ωB97X-D3(BJ) gives gaseous Sc(OH)⁻ (doublet, anion of: hydroxoscandium) an E_ZPE of 0.290 eV.
HSE06 (partly with r2SCAN force constants) + T-matrix and Boltzmann transport gives Nb substituting for C in 4H-SiC (4H polytype, quasi-cubic (k) C site, charge +1, Nb relaxed off the site, no free-carrier scattering, 1e20 defects/cm³) (remark: the same calculation in r2SCAN missed its lab check on dopants that give free carriers; the defect's scattering is probably a little low; from a small supercell, whose images affect the defect strongly) an average rate of phonon scattering by defects at 2 THz from bond-stiffness changes alone of 0.27 ns⁻¹, an average rate of phonon scattering by defects at 3 THz from bond-stiffness changes alone of 1.4 ns⁻¹, an average rate of phonon scattering by defects at 4 THz from bond-stiffness changes alone of 5.2 ns⁻¹, an average rate of phonon scattering by defects at 6 THz from bond-stiffness changes alone of 120 ns⁻¹, an average rate of phonon scattering by defects at 8 THz from bond-stiffness changes alone of 170 ns⁻¹ and an average rate of phonon scattering by defects at 12 THz from bond-stiffness changes alone of 210 ns⁻¹.
HSE06 ΔSCF gives a C atom (bonded to 4 Si at 1.85 to 1.92 Å; 3.1 Å from the defect's centre; 5.3 Å into the 4H-SiC from the interface) at a C vacancy (charge +2; 3.8 Å into the 4H-SiC from the interface) in a stack of SiO2 layer on the 4H-SiC(11-20) surface (remark: atoms' shifts narrowly missed their lab check; one small model of the interface) a XPS binding-energy shift of C 1s from the same atom's defect-free value of 1.03 eV.
HISS gives an O vacancy near the interface of an amorphous HfO2 layer on a MoS2 monolayer (5.2 Å into the amorphous HfO2 from interface 1, at a site bonded to 4 Hf, Fermi level at the VBM of monolayer MoS2, against O2 molecules) (remark: one site in one model; not checked against measurements) a formation energy (q = +1) of 3.62 eV and a formation energy (q = 0) of 6.41 eV.
ωB97M-V//ωB97X-D3(BJ) predicts that the gas-phase dissociation GeMe2F2⁺ → GeMe2F + F⁺ (remark: not checked against measurements) has a dissociation energy at 0 K of 12.60 eV.
non-spin-polarized r2SCAN+rVV10//rev-vdW-DF2 gives the surface reaction CHCO_ads → CHC_ads + O_ads on single-crystal W(110) (remark: the same calculation in rev-vdW-DF2 missed its lab check; these minima needn't be the lowest) an activation barrier of the forward step, referenced to the local minimum just before the saddle point of 0.025 eV and a reverse activation energy relative to the adjacent product-side local minimum of 2.908 eV.
ωB97X-D3(BJ) gives gaseous GeH3(OiPr) (name: isopropoxygermane) a Hirshfeld charge of the germanium atom of 0.37 e, a min. Hirshfeld charge, single terminal H on central Ge of -0.07 e, a maximum partial charge (Hirshfeld) of any monatomic H ligand on the central Ge of -0.06 e and an OiPr Hirshfeld charge of -0.18 e.
LC-ωPBE-D3(BJ)/SMD//B3LYP-D4 with no outer waters predicts that the aqueous conversion of [Cu(C2H4NO2)(H2O)] (distorted T-shaped, singlet, ligand bound by 1 amine N and 1 carboxyl O) to [Cu(C2H4NO2)(H2O)2] (T-shaped, singlet, ligand bound by 1 amine N) (balanced by liquid water; ligand, in any protonation state: glycinate) (remark: not checked against measurements) has a standard Gibbs free energy change at 25 °C of 19.6 kJ mol⁻¹.
r2SCAN + Landauer transport predicts that the bcc Mo(110) / Al4-terminated Pnma Al3Ni(011) junction (listed from the bottom up, matched at 8:1 surface cells, strained by up to 2.2%, each crystal's close-packed rows turned from the last one's by 12°) (remark: this method missed its lab check on sharp joins of pure metals; an idealized interface) has an ASR (area-specific resistance) of 3.45 fΩ m², a R̄ (incident from bottom Mo) of 82.1 %, a ⟨R⟩ from the top Al3Ni side of 58.6 % and a ballistic Landauer conductance per unit area of 0.2039 ×10¹⁵ S/m².
PBE0-D3(BJ)//ωB97X-D3(BJ) predicts that the reactant complex of the gas-phase abstraction Pt(CH3)2(cod) + CH3 → Pt(cyclo[CH2CH2CHCHCH2CHCHCH])(CH3)2 + CH4 (doublet; cod: 1,5-cyclooctadiene) (remark: not checked against measurements) has an enthalpy relative to the separated reactants at 298 K of -30.5 kJ mol⁻¹.
B2GP-PLYP-D3(BJ)//ωB97X-D3(BJ) predicts that the gas-phase reaction e + TiClI → TiI + Cl⁺ + 2e (remark: not checked against measurements) has a thermodynamic threshold (T = 0 K) of 17.94 eV.
HSE06 predicts that Lu substituting for Hf in ferroelectric orthorhombic HfO2 (net spin 1 μB at charge 0 and 0 μB at charge -1) (remark: the same atoms are lower as another defect) has a configuration-coordinate difference ΔQ between the q = 0 and q = -1 equilibrium geometries of 3.24 amu^½ Å and a largest shift in atomic position between the relaxed 0 and -1 charge states of 0.19 Å.